DFT results

r2SCAN+SOC gives Pd3AuIn (Cmcm) a density of states within about 0.2 eV of the Fermi energy of 0.418 states/eV per atom.
BLYP gives trigonal CaMg8Y3 (P3m1) a density of states within about 0.4 eV of the Fermi energy of 1.000 states/eV per atom.
MACE-MPA-0 (machine-learned potential) predicts that a Ru_Ti⁰ center (site 3 of 3) in tetragonal Ti3Ta2NbRu6 (I4mm) (24-atom cell, from the pure elements) (remark: doubtful) has an E_form of 1.93 eV.
DFT-PBEsol gives a V_Sc⁰ center (site 1 of 2) in rhombohedral Sc2CdSnO6 (R3) (40-atom cell) a total spin moment ms of the cell of 3 μ_B and a largest on-site spin moment of 0.467 μ_B.
DFT-r2SCAN gives tetragonal Sr2MgIn2(100) (P4/mbm) (11.9 Å film) a surface energy γ of 0.63 J m-2.
rVV10 predicts that a 2D sheet of monoclinic SnGeSb4Te8 (Pm) (1 layer) has an E_form of -0.07 eV atom⁻¹.
DFT-PBEsol gives rhombohedral SrAu3(11-20) (R-3m) (9.3 Å film) a surface energy γ of 0.86 J m-2.
DFT-HSE06 predicts that an As_S center in rhombohedral HgIn4P4S (R3m) (1 in 4) (remark: doubtful: it includes the strain energy of another functional's geometry) has an energy of substitution of 1.77 eV.
HSE12s predicts that the (001) surface of KNO2 (P21/c) (16.8 Å film) has an ionization potential (IP) of 6.49 eV.
DFT-r2SCAN predicts that trigonal LaAg3Sb2(10-10) (P-3m1) (16.0 Å film) (remark: doubtful) has an electron work function of 4.23 eV.
DFT-HSE06 gives orthorhombic Ru6Al5P(001) (Immm) (12.5 Å film) a computed bandgap energy of 0.00 eV.
SevenNet-0 (machine-learned potential) gives 9R perovskite barium metasilicate an elastic stiffness coefficient c44 of 56.02 GPa, a ν_VRH of 0.264, a vL (polycrystal) of 6.109 km s⁻¹, an isotropic aggregate VS of 3.460 km s⁻¹ and a θD^el of 496.8 K.